With DFT-r2SCAN, we obtain for orthorhombic TaRuAs (#62) an average volume per atom of 15.2 Å3/atom.